Simulation summary

1. monoclinic HfO2 [P21/c], C on O's site next to La on Hf's site, charge -2, spin 1/2, on the O site with 4 Hf at a mean 2.20 Å, about C1 symmetry, nucleus: O with 3 Hf at 2.03 to 2.10 Å, 2.84 Å from the atom with the most spin: r2SCAN on HSE06 geometries (remark: in a test radical the isotropic part was over 25% off the all-electron value) ¹⁷O isotropic hyperfine coupling constant -6.84 MHz, electron–nuclear dipolar coupling constant T for ¹⁷O (A∥ = A_iso + 2T) -2.25 MHz